First-principles data

Within r2SCAN+rVV10, Hf0.5Zr0.5O2 in the tetragonal P42/nmc structure with Er replacing 12.5% of the cations, charge-balanced by vacancies on 3.12% of the O sites (stress-free, one quasi-random Hf14Zr14Er4O62 cell) is found to have an effective number of nearest neighbors of Er of 7.5, a mean bond length around Er of 2.305 Å, an effective number of nearest neighbors of Hf of 6.7, a mean bond length around Hf of 2.138 Å, an effective number of nearest neighbors of Zr of 6.9 and a mean bond length around Zr of 2.158 Å. Pca2₁ HfO2 with 6.25% Er on cation sites, compensated by vacancies on 1.56% of O sites ((111) film at +2% biaxial strain, one quasi-random Hf30Er2O63 cell) was studied in r2SCAN+rVV10, where its effective number of nearest neighbors of Er equals 6.3, its mean bond length around Er equals 2.261 Å, its effective number of nearest neighbors of Hf equals 6.6, its mean bond length around Hf equals 2.138 Å, its effective number of nearest neighbors of O equals 3.4 and its mean bond length around O equals 2.143 Å. rutile TiO2 with 2 Er for Ti and 1 O vacancy in 16 formula units (lowest arrangement found, stress-free, space group P1) was studied in r2SCAN+rVV10 (remark: not checked against measurements; the rutile cell can't hold a distortion that may lower it), where its effective number of neighbours coordinating erbium equals 6, its max. Er displacement from ideal site equals 0.27 Å and its max. O displacement from ideal site equals 0.37 Å. ZrO2 in the tetragonal P42/nmc structure with Er replacing 6.25% of the cations, charge-balanced by vacancies on 1.56% of the O sites (clamped to the polar phase's (001) plane at 0% biaxial strain, in its own lowest orientation, one quasi-random Zr30Er2O63 cell) was studied in r2SCAN+rVV10, where its effective number of nearest neighbors of Er equals 7.5, its mean bond length around Er equals 2.310 Å, its effective number of nearest neighbors of Zr equals 6.4, its mean bond length around Zr equals 2.150 Å, its effective number of nearest neighbors of O equals 3.3 and its mean bond length around O equals 2.158 Å. polar orthorhombic (Pca21) Hf0.5Zr0.5O2 with Er on 18.8% of the cation sites and compensating vacancies on 4.69% of the O sites (stress-free, one quasi-random Hf13Zr13Er6O61 cell) was studied in r2SCAN+rVV10 (remark: the polar phase is strongly distorted; a more distorted form of the stress-free polar phase is lower), where its effective number of nearest neighbors of Er equals 6.6, its mean bond length around Er equals 2.266 Å, its effective number of nearest neighbors of Hf equals 6.4, its mean bond length around Hf equals 2.122 Å, its effective number of nearest neighbors of Zr equals 6.5 and its mean bond length around Zr equals 2.142 Å. HfO2 in the tetragonal P42/nmc structure with Er replacing 18.8% of the cations, charge-balanced by vacancies on 4.69% of the O sites (stress-free, one quasi-random Hf26Er6O61 cell) was studied in r2SCAN+rVV10 (remark: the tetragonal cell is distorted, and is tetragonal only on average; nearer to cubic than to tetragonal), where its effective number of nearest neighbors of Er equals 7.2, its mean bond length around Er equals 2.305 Å, its effective number of nearest neighbors of Hf equals 6.7, its mean bond length around Hf equals 2.136 Å, its effective number of nearest neighbors of O equals 3.5 and its mean bond length around O equals 2.157 Å. Within r2SCAN+rVV10, Er-doped anatase TiO2 with 2 Er substituting for Ti and 1 oxygen vacancy per 8 formula units (lowest arrangement found, stress-free, space group P1) (remark: not checked against measurements; the anatase cell is probably only metastable; the anatase cell is partly reconstructed) is found to have an effective number of neighbours coordinating erbium of 6.4, a max. Er displacement from ideal site of 1.06 Å and a max. O displacement from ideal site of 1.57 Å.